Simulation summary

When the (11-20) surface of Y3NiIr2Al3 [P-62m] (no spin) is calculated with r2SCAN, the γ_surf is 1.50 J/m². We ran r2SCAN on the (1 0 1) surface of Sr2BeSi2O7 [P-42_1m] and found that its γ_surf is 1.06 J/m². When the (211) surface of δ-TaN [Fm-3m] is calculated with r2SCAN (remark: perhaps lowered by a distortion), the γ_surf is 1.40 J/m². We ran r2SCAN on the (1 1 0) surface of Zr3P [P4_2/n] and found that its γ_surf is 1.82 J/m². When the (102) surface of Er2OsIr [P4/mmm] is calculated with r2SCAN, the γ_surf is 1.82 J/m². When the (10-11) surface of Hf6NiAlSb [P-6] (without spin polarization) is calculated with r2SCAN, the γ_surf is 2.00 J/m². When the (10-11) surface of Ta4Ni3B2 [P-62m] is calculated with r2SCAN, the γ_surf is 1.89 J/m². When the (301) surface of AgTi2NbTe6 [C2/m] is calculated with r2SCAN, the γ_surf is 0.21 J/m².